Simulation summary

Crystal & Symmetry & Case & Method & Molecular NH$_3$ adsorption energy (DFT, r2SCAN) [eV] \\
\hline
(1 1 0) Au$_2$AsP$_2$ surface & C2/m & - & r2SCAN & -1.31 \\
(1 1 0) TiTa$_2$Nb$_2$ surface & I4/mmm & - & r2SCAN & -1.11 \\
(1 3 1) SmCoSi$_2$ surface & Cmcm & - & r2SCAN & -0.98 \\
(1 1 0) Mg$_{17}$InAl$_{11}$ surface & Cm & - & r2SCAN & -0.89 \\
(1 1 0) Ni$_2$TiGe surface & Fm$\bar{3}$m & - & r2SCAN & -1.33 \\
(1 0 0) ZrNi$_4$In surface & F$\bar{4}$3m & - & r2SCAN & -1.23 \\
Ba2Cu5Si4 & C2/m & (001) surface & r2SCAN & -0.68 \\
(11$\bar{2}$0) Zr$_3$Cu$_4$Ge$_2$ surface & P$\bar{6}$2m & - & r2SCAN & -1.27 \\
(0 1 0) CaCu$_6$Ga$_6$ surface & Immm & - & r2SCAN & -0.81 \\
(1 3 0) Ti$_3$SnO surface & Cmcm & - & r2SCAN & -1.08 \\
(10$\bar{1}$2) Zr$_2$TiN$_3$ surface & P$\bar{3}$m1 & - & r2SCAN & -0.82 \\
(01$\bar{1}$2) Al$_2$Ti$_5$N$_3$ surface & R$\bar{3}$m & - & r2SCAN & -0.96 \\